Simulation summary

* monoclinic N₆Nb₂Ta₃Ti (Pm), neutral vacancy on the niobium sublattice (V_Nb) (site 1 of 2), pure-element reservoirs, 24-atom supercell: PET-OMAD-S (machine-learned potential) formation enthalpy 2.14 eV
* orthorhombic S₃SnSr (Pnma), neutral vacancy on the sulfur sublattice (V_S) (next to 2 Sn), pure-element reservoirs, 40-atom supercell: PET-OMAD-S+D3(BJ) (machine-learned potential) formation enthalpy 2.08 eV
* orthorhombic B₂Ru, neutral vacancy on the boron sublattice (V_B), supercell of 24 atoms, under ruthenium-rich conditions: PBEsol formation enthalpy 0.80 eV
* trigonal CNb₂ (P3̄m1), neutral vacancy on the niobium sublattice (V_Nb), -1% biaxial (0001) strain, 27-atom supercell, Nb-rich conditions: PET-OMat-S (machine-learned potential) formation enthalpy 4.13 eV
* TiIrO4 (Cmmm), neutral O vacancy (next to 1 Ir and 2 Ti), 24-atom cell, from the pure elements: PBE formation enthalpy 3.54 eV
* TaMoS2Se2 (P-6m2), neutral Mo vacancy, 24-atom cell, from the pure elements: r2SCAN+D3(BJ) formation enthalpy 5.56 eV
* trigonal Cd₃MgO₆Zn₂ (P3m1), neutral interstitial oxygen (Oᵢ), pure-element reservoirs, 36-atom supercell: PBE formation enthalpy 0.97 eV
* orthorhombic Al₃BN₄ (Cmc2₁), neutral interstitial aluminum (Alᵢ), pure-element reservoirs, 32-atom supercell: r2SCAN formation enthalpy 5.94 eV
* wurtzite MgTe (P6₃mc), neutral hydrogen interstitial (Hᵢ), supercell of 36 atoms, under tellurium-rich conditions: PBEsol formation enthalpy 1.86 eV
* hexagonal AgAsSr (P6₃/mmc), neutral hydrogen interstitial (Hᵢ), pure-element reservoirs, 24-atom supercell: PBEsol (remark: doubtful) formation enthalpy 0.56 eV
* cubic BaMgO₆SrTe (F4̄3m), neutral vacancy on the magnesium sublattice (V_Mg), pure-element reservoirs, 40-atom supercell: PBEsol formation enthalpy 8.37 eV
* orthorhombic MoSi₂Ti (Pmn2₁), neutral antisite silicon on the titanium sublattice (Si_Ti), pure-element reservoirs, 32-atom supercell: PBE formation enthalpy 3.60 eV
* In3GaTeSe3 (P3m1), neutral Se interstitial, 32-atom cell, from the pure elements: LDA (remark: doubtful: it includes the strain energy of another functional's geometry) formation enthalpy 1.20 eV
* monoclinic AlGa₃N₄ (Cm), neutral vacancy on the nitrogen sublattice (V_N) (site 3 of 4), pure-element reservoirs, 32-atom supercell: r2SCAN+D3(BJ) (remark: doubtful: it includes the strain energy of another functional's geometry) formation enthalpy 4.73 eV
* monoclinic As₃Ga₂In₃Sb₂ (Cm), neutral antisite indium on the gallium sublattice (In_Ga) (next to 1 As and 3 Sb), pure-element reservoirs, 30-atom supercell: PET-OMat-S (machine-learned potential) formation enthalpy 0.21 eV
* trigonal Hf₂S₃Se (P3m1), neutral vacancy on the selenium sublattice (V_Se), pure-element reservoirs, 24-atom supercell: AM05 (remark: doubtful: it includes the strain energy of another functional's geometry) formation enthalpy 3.59 eV
* In2BP2As (I-4m2), neutral As-on-B antisite, 30-atom cell, from the pure elements: LDA (remark: doubtful: it includes the strain energy of another functional's geometry) formation enthalpy -1.50 eV
* monoclinic S₃Se₂Zn₅ (Cm), neutral antisite selenium on the sulfur sublattice (Se_S) (site 2 of 3), pure-element reservoirs, 30-atom supercell: PBE+D3 (remark: doubtful: it includes the strain energy of another functional's geometry) formation enthalpy 0.41 eV
* CuPt-ordered Ga2PAs (R3m), neutral Ga-on-As antisite, 28-atom cell, from the pure elements: PET-MAD-S 1.6 (machine-learned potential) formation enthalpy 2.19 eV
* AuFeCr2Te6 (R3), neutral Cr vacancy (7-fold site), 30-atom cell, from the pure elements: PET-OMat-S (machine-learned potential) (remark: doubtful: it includes the strain energy of another functional's geometry) formation enthalpy 0.83 eV
* trigonal Cd₃MgTe₄ (P3m1), neutral vacancy on the tellurium sublattice (V_Te) (site 1 of 4), pure-element reservoirs, 32-atom supercell: PET-OMat-S (machine-learned potential) formation enthalpy 2.53 eV
* rhombohedral AlInO₃ (R32), neutral interstitial oxygen (Oᵢ), pure-element reservoirs, 40-atom supercell: MACE-MPA-0 (machine-learned potential) formation enthalpy 1.72 eV
* rhombohedral N₂SiZn (R3m), neutral vacancy on the nitrogen sublattice (V_N) (next to 1 Si), pure-element reservoirs, 28-atom supercell: MACE-MPA-0 (machine-learned potential) formation enthalpy 1.27 eV
* hexagonal MgO₃Zn₂ (P6₃mc), neutral vacancy on the zinc sublattice (V_Zn) (site 1 of 2), pure-element reservoirs, 48-atom supercell: PET-OMat-S+D3(BJ) (machine-learned potential) formation enthalpy 5.40 eV